La4Sn3 (R-3), on the lattice of La4Zn3
functional: hybrid DFT (HSE06)
computed energy gap: 0.00 eV

Sr2Zn3Al5 (P-4m2), -1.5% biaxial strain in the (110) plane
functional: PBEsol+D3(BJ)
computed energy gap: 0.00 eV

GeSiO4 (P-421m), -0.8% biaxial strain in the (001) plane
functional: HSE06@PBE
computed energy gap: 5.21 eV

Ga6Al2Se5S3 (P3m1), at 2 GPa
functional: GW (G0W0 from r2SCAN)
computed energy gap: 1.77 eV

ZrTa2Fe3 (P4/mmm)
functional: hybrid DFT (HSE06)
computed energy gap: 0.00 eV

triclinic CuWO4, +1.2% biaxial strain in the (001) plane
functional: DFT-PBEsol
computed energy gap: 0.00 eV
measured: unstrained CuWO4 (P-1): band gap = 2.3 eV

Rh3ReAs4 (Pm)
functional: hybrid DFT (HSE06)
computed energy gap: 0.00 eV

NiVO4 (C2/m), -1.5% uniaxial strain along [010]
functional: r2SCAN+rVV10
computed energy gap: 0.00 eV

Ag3Cu2NiSn2 (R3m), at 12 GPa
functional: DFT-PBEsol
computed energy gap: 0.00 eV

TiSi3NbC5 (P3m1)
functional: DFT (r2SCAN)
computed energy gap: 0.00 eV

Y3ScO6 (R-3)
functional: hybrid DFT (HSE06)
computed energy gap: 6.20 eV

Ru2Mn (P-3m1)
functional: HISS
remark: not the ground state
computed energy gap: 0.00 eV

KNaThCl6 (Cm), on the lattice of KNaPuCl6
functional: DFT (r2SCAN)
computed energy gap: 5.41 eV

LiGe2 (R-3m), +3% uniaxial strain along [0001]
functional: hybrid DFT (HSE06)
computed energy gap: 0.00 eV

Sr2Sc2O5 (P4/mmm)
functional: hybrid DFT (HSE06)
computed energy gap: 3.50 eV

Ni2AgAl4 (R3m)
functional: r2SCAN+rVV10
computed energy gap: 0.00 eV